Formula & Space group & Theory & Remark & K$_{0}$ [GPa] \\
\hline
ZrCoCu$_{2}$ & I4/mmm & EAM (force field) & doubtful: it relaxed to a cell whose proportions differ from the given one's by over 8% & 134 \\
Al$_{2}$Ga$_{3}$N$_{3}$As$_{2}$ & C2 & PET-OMat-S+D3(BJ) (machine-learned potential) & - & 120 \\
Zr$_{2}$Ti$_{2}$VN$_{5}$ & I4mm & DFT-PBEsol & - & 279 \\
Si$_{5}$Ge$_{3}$SnC & Cm & PET-OMAD-S (machine-learned potential) & - & 85 \\
YGaSe2 & R3m & DFT-r2SCAN & - & 39 \\
Mg$_{2}$CoIrSn$_{2}$ & P$\bar{4}$m2 & MACE-MPA-0 (machine-learned potential) & - & 74 \\
Ca2Au2PSb & P3m1 & PET-OMat-S (machine-learned potential) & - & 54 \\
CaTl$_{2}$PbBr$_{6}$ & R3 & DFT-PBEsol & - & 22 \\
Mg$_{2}$LaPd$_{2}$ & I4/mmm & DFT-PBEsol & - & 76 \\
Ca$_{2}$NbN$_{3}$ & C2/c & DFT-r2SCAN & - & 124 \\
Sc$_{2}$Sb$_{2}$Se$_{3}$Te$_{3}$ & Cm & rVV10 & - & 36 \\
Au$_{3}$CuIn$_{2}$Sn$_{6}$ & P$\bar{3}$m1 & DFT-PBEsol & - & 63 \\
Ba$_{2}$SrAlO & P4/mmm & DFT-PBEsol & - & 38 \\
Fe$_{3}$InSn$_{2}$ & Cmmm & PET-OMat-S (machine-learned potential) & not the ground state & 93 \\
Pt$_{5}$PdCo$_{4}$Ni$_{2}$ & Imm2 & EAM (force field) & - & 224 \\
IrPtGe$_{4}$ & I4$_{1}$/amd & PET-OMAD-S (machine-learned potential) & - & 129 \\